First-principles data

Calculations on Al$_{3}$CuY$_{3}$Si$_{2}$ (space group P-62m) with HISS yield a N(E) within ~0.2 eV of E$_{F}$ of 0.331 states/eV per atom.